First-principles data

According to DFT (r2SCAN), Fe2Si in P-3m1 has a ρ of 7.33 g cm⁻³, an energy above the convex hull of competing phases of 28 meV/atom, an atomisation energy per atom of 4.87 eV per atom and a DOS(E_F) of 0.27 per eV per atom. Experimentally, Fe2Si (phase not stated) has a density of 7 g/cm³.
According to DFT (r2SCAN), V₂Ni₉Cu intermetallic in P4/mmm has a ρ of 8.90 g cm⁻³, an energy above the convex hull of competing phases of 10 meV/atom, an atomisation energy per atom of 4.73 eV per atom and a DOS(E_F) of 0.51 per eV per atom.
At the DFT (r2SCAN) level, erbium tantalum oxide (ErTaO₄) in C2/c shows a ρ of 9.54 g cm⁻³ and an energy above the convex hull of competing phases of -66 meV/atom.
At the r²SCAN+rVV10 level, barium arsenide (BaAs₂) in Pc shows a ρ of 5.40 g cm⁻³, an energy above the convex hull of competing phases of -3 meV/atom and an atomisation energy per atom of 3.77 eV per atom.
According to DFT (r2SCAN), NbMo5 in Cmmm has a ρ of 9.92 g cm⁻³, an energy above the convex hull of competing phases of 0 meV/atom, an atomisation energy per atom of 5.83 eV per atom and a DOS(E_F) of 0.49 per eV per atom.
According to r²SCAN+U, Fe29InO40 in I-4 has a ρ of 5.18 g cm⁻³ and an energy above the convex hull of competing phases of 6 meV/atom.
According to r²SCAN+rVV10, yttrium gallium telluride (YGaTe₃) in Cmc2₁ has a ρ of 5.29 g cm⁻³, an energy above the convex hull of competing phases of 40 meV/atom and an atomisation energy per atom of 3.97 eV per atom.
At the DFT (r2SCAN) level, Co₆Si₂B in P6̄2m shows a ρ of 7.73 g cm⁻³, an energy above the convex hull of competing phases of 44 meV/atom, an atomisation energy per atom of 5.11 eV per atom and a DOS(E_F) of 0.49 per eV per atom.
According to r²SCAN+U+rVV10, praseodymium copper iron oxide (Pr₂CuFeO₆) in P2₁/c has a ρ of 7.11 g cm⁻³ and an energy above the convex hull of competing phases of -10 meV/atom.
According to r²SCAN+rVV10, K₂TeI₆ in P2₁/c has a ρ of 4.34 g cm⁻³, an energy above the convex hull of competing phases of -33 meV/atom and an atomisation energy per atom of 2.31 eV per atom.
According to r²SCAN+rVV10, chalcopyrite AgGaSe₂ in I4̄2d has a ρ of 5.69 g cm⁻³, an energy above the convex hull of competing phases of -28 meV/atom and an atomisation energy per atom of 3.42 eV per atom. When it is measured, the density is 5.741 g/cm³ (tetragonal, single crystal) and the cohesive energy is 3.651 eV per atom (mass spectrometry).
At the DFT (r2SCAN) level, radium cobalt nickel silicide (Ra₂CoNi₄Si₄) in C2/m shows a ρ of 6.83 g cm⁻³, an energy above the convex hull of competing phases of 29 meV/atom, an atomisation energy per atom of 4.52 eV per atom and a DOS(E_F) of 0.39 per eV per atom.
According to DFT (r2SCAN), Co₄Pt₃ intermetallic in I4/mmm has a ρ of 15.13 g cm⁻³, an energy above the convex hull of competing phases of 72 meV/atom, an atomisation energy per atom of 5.20 eV per atom and a DOS(E_F) of 0.76 per eV per atom.
At the DFT (r2SCAN) level, gadolinium zirconium oxide (Gd₂Zr₂O₇) in Fd3̄m shows a ρ of 6.85 g cm⁻³, an energy above the convex hull of competing phases of 19 meV/atom and an atomisation energy per atom of 7.32 eV per atom.
At the DFT (r2SCAN) level, zirconium niobium carbide (Zr₂Nb₂C₃) in C2/m shows a ρ of 6.95 g cm⁻³, an energy above the convex hull of competing phases of -7 meV/atom, an atomisation energy per atom of 7.56 eV per atom and a DOS(E_F) of 0.30 per eV per atom.
According to DFT (r2SCAN), YCo₃ intermetallic in Cmcm has a ρ of 7.51 g cm⁻³, an energy above the convex hull of competing phases of 39 meV/atom, an atomisation energy per atom of 4.67 eV per atom and a DOS(E_F) of 0.65 per eV per atom.
According to r²SCAN+U, rock salt NiO has a ρ of 6.78 g cm⁻³ and an energy above the convex hull of competing phases of -93 meV/atom. When NiO (Fm-3m) is measured, the density is 6.67 g/cm³ (slightly nickel-deficient).
According to DFT (r2SCAN), tantalum beryllium boride (TaBeB) in P6̄m2 has a ρ of 11.26 g cm⁻³, an energy above the convex hull of competing phases of -82 meV/atom, an atomisation energy per atom of 6.71 eV per atom and a DOS(E_F) of 0.06 per eV per atom.
At the DFT (r2SCAN) level, YNi₂Ga intermetallic in P6₃/mmc shows a ρ of 7.02 g cm⁻³, an energy above the convex hull of competing phases of 11 meV/atom, an atomisation energy per atom of 4.62 eV per atom and a DOS(E_F) of 0.53 per eV per atom.
According to DFT (r2SCAN), Y₁₂Co₆Ga intermetallic in Im3̄ has a ρ of 5.45 g cm⁻³, an energy above the convex hull of competing phases of 29 meV/atom, an atomisation energy per atom of 4.38 eV per atom and a DOS(E_F) of 0.71 per eV per atom.
According to DFT (r2SCAN), ordered Sc₀.₁₂₅Al₀.₈₇₅N in Cm has a ρ of 3.30 g cm⁻³, an energy above the convex hull of competing phases of 84 meV/atom and an atomisation energy per atom of 5.83 eV per atom.
At the r²SCAN+rVV10 level, barium magnesium phosphide (BaMg₂P₂) in P3̄m1 shows a ρ of 3.31 g cm⁻³, an energy above the convex hull of competing phases of -120 meV/atom and an atomisation energy per atom of 3.72 eV per atom.
According to DFT (r2SCAN), cubic CaZrF₆ has a ρ of 2.62 g cm⁻³, an energy above the convex hull of competing phases of 38 meV/atom and an atomisation energy per atom of 5.74 eV per atom.
At the DFT (r2SCAN) level, Zr4InC3 in P63/mmc shows a ρ of 6.79 g cm⁻³, an energy above the convex hull of competing phases of 0 meV/atom, an atomisation energy per atom of 6.94 eV per atom and a DOS(E_F) of 0.21 per eV per atom.
At the DFT (r2SCAN) level, antiperovskite Fe₃SnC shows a ρ of 8.17 g cm⁻³, an energy above the convex hull of competing phases of 172 meV/atom, an atomisation energy per atom of 4.80 eV per atom and a DOS(E_F) of 0.42 per eV per atom.
According to vdW-DF3-opt2, LaBiOSe₂ in P4/nmm has a ρ of 6.94 g cm⁻³.
At the DFT (r2SCAN) level, lithium vanadium antimonide (Li₃V₂Sb₄) in P6₃/mmc shows a ρ of 5.57 g cm⁻³, an energy above the convex hull of competing phases of 110 meV/atom, an atomisation energy per atom of 3.04 eV per atom and a DOS(E_F) of 0.29 per eV per atom.
At the DFT (r2SCAN) level, lanthanum zinc oxide (La₄Zn₂O) in I4/mmm shows a ρ of 6.18 g cm⁻³, an energy above the convex hull of competing phases of 40 meV/atom, an atomisation energy per atom of 4.11 eV per atom and a DOS(E_F) of 0.41 per eV per atom.
At the r²SCAN+rVV10 level, Nb₃MoRu intermetallic in I4mm shows a ρ of 9.58 g cm⁻³, an energy above the convex hull of competing phases of 19 meV/atom, an atomisation energy per atom of 6.83 eV per atom and a DOS(E_F) of 0.45 per eV per atom.
At the DFT (r2SCAN) level, cobalt germanide (Co₅Ge₃) in C2/c shows a ρ of 8.76 g cm⁻³, an energy above the convex hull of competing phases of 77 meV/atom, an atomisation energy per atom of 4.41 eV per atom and a DOS(E_F) of 0.36 per eV per atom.
At the DFT (r2SCAN) level, TiNb3O6 in R-3 shows a ρ of 5.37 g cm⁻³, an energy above the convex hull of competing phases of -53 meV/atom and an atomisation energy per atom of 6.87 eV per atom.
According to r²SCAN+rVV10, Ca2NCl in R-3m has a ρ of 2.88 g cm⁻³, an energy above the convex hull of competing phases of -143 meV/atom and an atomisation energy per atom of 4.53 eV per atom.